Computed values

When C15H8Br2O3 (P-1) is calculated with r²SCAN+rVV10 shifted to the HSE06 gap, the refractive index at 589 nm (at 14° from a) is 1.57, the refractive index at 589 nm (at 19° from b) is 2.02 and the refractive index at 589 nm (at 15° from c) is 2.48.